| Crystal | Symmetry | Case | Functional | Remark | Result |
|---|---|---|---|---|---|
| FeBi2HfO6 | P21/c | - | revPBE0 | - | calculated occupied-unoccupied gap 3.503 eV; largest local spin magnetic moment μ_spin 3.585 Bohr magnetons |
| MgPtSn (10-10) surface | P-62m | 4.3 Å thick film | PBEsol | doubtful: this method may have relaxed the cell to another structure than the given one | surface formation energy 1.1 J/m² |
| CuAlSeTe | I2_12_12_1 | Bi_{Se}, 1 in every 8 substituted | HSE06 | doubtful: it includes the strain energy of another functional's geometry | substitutional energy 2.7 eV |
| alpha-Sr2VO4 (100) surface | - | 5.7 Å thick film | r2SCAN | - | magnetic moment 0.1 μ_B/atom |